Simulation summary

indium phosphide (InP) (F-43m), ordered alloy with Sn substituting for 1 of 8 In atoms, electrically neutral F-43m cell of In7SnP8, tensile test along [111], fully relaxed apart from the imposed strain
functional: DFT-r2SCAN
min. In-P distance at max. stress (neighbors defined at zero strain): 2.55 Å
maximum In–P bond length at peak stress (bonds as defined in the unstrained crystal): 3.06 Å
min. Sn-P distance at max. stress (neighbors defined at zero strain): 2.59 Å
maximum Sn–P bond length at peak stress (bonds as defined in the unstrained crystal): 3.05 Å